We ran r2SCANh on NaLa₂FeO₆ (R3̄, no. 148) and found that its maximum atom-resolved spin moment is 2.645 Bohr magnetons.

When Ti3Cu2 (I4/mmm) (at 8 GPa) is calculated with EAM (force field) (remark: without LO-TO splitting), the highest optical phonon frequency at Γ is 320 cm-1.

We ran HISS on In₆P₄AsSb (P3m1, no. 156) and found that its electron effective mass is 0.08 m₀.

When BaPdSbO₆ (P312, no. 149) is calculated with r2SCAN, the lowest zone-center optical phonon frequency (negative if imaginary) is 89.79 cm-1.

When AlB₃P₂As₂ (P3m1, no. 156) ((0001)-plane biaxial strain: -1%) is calculated with HSEsol, the DOS near E_F (about ±0.2 eV) is 0.135 states/eV per atom, the energy difference ΔE with respect to the unstrained lattice is 2.630 meV per atom and the average of the two in-plane principal stresses (tension taken as positive) is -2.651 GPa.

When Nb₄Ru (R3̄m, no. 166) is calculated with MS0, the DOS near E_F (about ±0.4 eV) is 0.647 states/eV per atom.

We ran r2SCAN on Sc2InN3 (P-3m1) (-3.6% biaxial strain in the (0001) plane, other dimensions held) and found that its energy difference ΔE with respect to the unstrained lattice is 55.84 meV per atom and its average of the two in-plane principal stresses (tension taken as positive) is -22.14 GPa.

When R-Nb₂O₅ (-3% strain applied along the [001] axis) is calculated with PBEsol, the energy difference ΔE with respect to the unstrained lattice is 10.47 meV per atom and the uniaxial normal stress (compression negative) is -8.555 GPa.

When magnesiocoulsonite (MgV₂O₄) (uniaxially strained by +1.6% along [001], zero transverse strain) is calculated with r2SCAN (remark: not the ground state), the magnetic moment per atom is 0.57 μB/atom.

When cubic perovskite BaMoO3 (Pm-3m) (+1% uniaxial strain along [001]) is calculated with PBEsol+DMFT, the maximum long-time d-shell magnetic moment in the paramagnetic phase is 0.611 Bohr magnetons, the largest instantaneous d-shell magnetic moment is 1.809 Bohr magnetons and the mass enhancement m*/m is 1.631.

When Mg3CuAl3Ge2 (P-62m) is calculated with optB88-vdW, the calculated E_g is 0.00 eV.

When Ga₂AlPAs₂ (P3m1, no. 156) is calculated with PBEsol (remark: without LO-TO splitting), the highest optical phonon frequency at Γ is 411 cm-1.

We ran LDA on Ba₂BN₂Cl (R3̄m, no. 166) and found that its formation energy is -1.84 eV per atom.

We ran EV93 on Ba₄RhAsCl₂ (P2/m, no. 10) (remark: doubtful) and found that its harmonic average of the effective mass of holes over crystal directions is 1.345 m₀.

When InAl2As3 (Imm2) is calculated with GLLB-SC, the calculated E_g is 2.11 eV.

We ran PBEsol on YScN₂ (Pmmn, no. 59) ((001)-plane biaxial strain: -0.75%) and found that its lowest zone-center optical phonon frequency (negative if imaginary) is 154.9 cm-1.